First-principles data

* monoclinic Al$_{7}$N$_{2}$P$_{3}$As$_{2}$ in Cm, external pressure of 3 GPa: DFT (PBEsol) lattice constant a 12.05 Å, b lattice parameter 3.657 Å, unit cell dimension c 10.79 Å, crystallographic density D$_{x}$ 3.216 g/cc, ⟨d$_{NN}$⟩ 2.155 Å, shortest bond length from Al to its first coordination sphere 1.898 Å
* monoclinic ordered Sn$_{0.5}$Si$_{1.5}$GeC in Cm, uniaxially strained by -1% along [001]: SevenNet-l3i5 (machine-learned potential) (remark: doubtful: it relaxed to a cell whose proportions differ from the given one's by over 8%) mean atomic volume 17 Å3/atom
* trigonal ordered AlTe$_{0.5}$Se$_{0.25}$S$_{0.25}$ in P3m1, using the Ga$_{4}$Te$_{2}$SeS cell parameters: SCAN directional harmonic mean hole mass ⟨1/m$_{h}$*⟩⁻¹ 0.349 m0
* orthorhombic ordered Hf$_{0.5}$Ti$_{0.5}$O$_{2}$ in Pmmn: B3LYP theoretical lowest direct bandgap 4.068 eV
* orthorhombic Pb$_{4}$Au in Ccce, shear strain of +3.6% between the [100] and [001] directions: DFT (PBEsol) (remark: doubtful) strain energy 1.393 meV per atom
* monoclinic Cu$_{2}$NiRu in Cm, (100) in-plane biaxial strain of +2%: DFT (PBE) mean atomic volume 13 Å3/atom
* rhombohedral ZrNb$_{4}$N$_{5}$ in R$\bar{3}$m: DFT-LDA E$_{f}$ -1.6 eV/atom
* monoclinic SnPbBr$_{2}$I$_{2}$ in Pm, under biaxial strain of +2.4% in the (001) plane, other dimensions fixed: rev-vdW-DF2 m$_{e}$* 0.44 m0
* hexagonal ordered Hf$_{0.5}$Zr$_{0.5}$ in P$\bar{6}$m2, external pressure of 3 GPa: MACE-MPA-0 (machine-learned potential) min. optical phonon freq. at Γ (imag. as negative) 63.01 cm^-1
* chalcopyrite ZnGeP2 in I-42d, +1.5% uniaxial strain along [001], other dimensions held: optB88-vdW m$_{e}$* 0.07 m0
* trigonal ordered MoS$_{0.5}$Se$_{1.5}$ in P3m1: r2SCAN+D3(BJ) lattice constant a 3.268 Å, unit cell dimension c 12.83 Å, crystallographic density D$_{x}$ 6.452 g/cc, ⟨d$_{NN}$⟩ 2.486 Å, shortest bond length from S to its first coordination sphere 2.416 Å, d$_{max}$ from S to its first coordination shell 2.416 Å
* monoclinic ordered ScIn$_{0.5}$Ga$_{0.5}$O$_{3}$ in Cm: DFT (PBEsol) mean atomic volume 13 Å3/atom
* BiSbSe4 in Cmmm: DFT (PBEsol) mean atomic volume 30 Å3/atom
* rhombohedral Ni$_{2}$CoFe$_{4}$ in R$\bar{3}$m: WC theoretical E$_{gap}$ 0.0 eV
* trigonal ZnCdMgSe$_{3}$ in P3m1: GW (G₀W₀@PBE) theoretical lowest direct bandgap 2.005 eV
* orthorhombic TiCoCsF$_{7}$ in Cmcm: PBE+U mean atomic volume 16 Å3/atom
* PbZnF4 in Cmmm: DFT (PBE) theoretical E$_{gap}$ 3.3 eV
* PrBi2O4Cl in P4/mmm: HSE06 hybrid DFT magnetization M 0.2 μB per atom
* trigonal Hf$_{2}$CN in P$\bar{3}$m1: DFT (PBE) (remark: without LO-TO splitting) highest Γ-point phonon frequency 700 cm^-1
* delta-ZrH$_{2}$ in Fm$\bar{3}$m: rSCAN density of states N(E) averaged over approximately E$_{F}$ ± 0.2 eV 0.444 states/eV per atom, mean carrier speed at the Fermi energy 2.672 10⁵ m/s
* orthorhombic GaTlSeTe in Fmmm, uniaxially strained by +0.8% along [100]: optB86b-vdW (remark: doubtful: the k-points may have missed a band edge, or a crossing of bands) theoretical E$_{gap}$ 0.3 eV
* trigonal Al$_{2}$InAs$_{3}$ in P3m1: DFT (PBEsol) B$_{0}$ 66 GPa
* BaAu4As2 in R-3m: revTPSS density of states N(E) averaged over approximately E$_{F}$ ± 0.2 eV 0.241 states/eV per atom
* rhombohedral ordered In$_{0.5}$Al$_{0.5}$P$_{0.5}$Sb$_{0.5}$ in R3m, using the InGaPSb cell parameters: r2SCAN0 theoretical E$_{gap}$ 1.5 eV